DFT results

DFT (LDA) run on AlB2N3 (No. 8), neutral N vacancy (next to 1 B), 30-atom simulation cell finished: theoretical largest energy gap near the Fermi level = 0.812 eV, theoretical E_gap (HOMO-LUMO) = 0.101 eV
DFT (LDA) run on MgCdSe2 (P3m1), Sb substituting for Se (next to 3 Cd and 1 Mg), 1 in 18 (remark: doubtful: the moment doesn't fit the electron count, so bands are partly filled on this k-mesh) finished: theoretical largest energy gap near the Fermi level = 0.720 eV, theoretical E_gap (HOMO-LUMO) = 0.000 eV
LAK run on Sn2Hf2S7Se (No. 8) finished: theoretical largest energy gap near the Fermi level = 0.874 eV, theoretical E_gap (HOMO-LUMO) = 0.874 eV
B3LYP run on TaYO4 (No. 119) finished: theoretical largest energy gap near the Fermi level = 4.287 eV, theoretical E_gap (HOMO-LUMO) = 4.287 eV; vs measured: TaYO4 (phase not stated): optical gap 5.0 eV (luminescence excitation spectrum)
DFT-r2SCAN run on wurtzite Si0.5Ge0.5 (No. 186) finished: theoretical largest energy gap near the Fermi level = 0.618 eV, theoretical E_gap (HOMO-LUMO) = 0.618 eV; vs measured: Si0.5Ge0.5 (alloy, amorphous): optical gap 1.43 eV (film, hydrogenated a-Si,Ge:H, about 50 at.% Ge, magnetron sputtered, Tauc plot)
LAK run on SnMg2SiN4 (No. 82) finished: theoretical largest energy gap near the Fermi level = 3.004 eV, theoretical E_gap (HOMO-LUMO) = 3.004 eV
HSE06@PBE run on BaCaW2O8 (I-4), neutral O vacancy (site 1 of 2), 24-atom cell finished: theoretical largest energy gap near the Fermi level = 3.136 eV, theoretical E_gap (HOMO-LUMO) = 2.561 eV
PBE+D3(BJ) run on SiO2 (No. 5), Al incorporated on the Si sublattice (site 3 of 3), substitution level 1/8 finished: theoretical largest energy gap near the Fermi level = 5.914 eV, theoretical E_gap (HOMO-LUMO) = 0.000 eV; vs measured: undoped SiO2 (phase not stated): band gap 9.0 eV (300 K)
DFT-PBE run on V2MgO6 (No. 12), neutral O vacancy (3-fold site), 27-atom simulation cell finished: theoretical largest energy gap near the Fermi level = 2.191 eV, theoretical E_gap (HOMO-LUMO) = 0.059 eV
DFT-PBE run on MgNa2SiO4 (No. 7) finished: theoretical largest energy gap near the Fermi level = 3.774 eV, theoretical E_gap (HOMO-LUMO) = 3.774 eV
DFT-PBE run on ordered ZnS0.75Se0.25 (No. 6), Ga incorporated on the Zn sublattice (site 3 of 4), Ga doping level: 12.5% finished: theoretical largest energy gap near the Fermi level = 1.046 eV, theoretical E_gap (HOMO-LUMO) = 0.000 eV
DFT-PBE run on Cd2SrAs2 (No. 164), at a (0001) biaxial strain of +1.2%, indices referred to the ordered structure's axes finished: theoretical largest energy gap near the Fermi level = 0.242 eV, theoretical E_gap (HOMO-LUMO) = 0.242 eV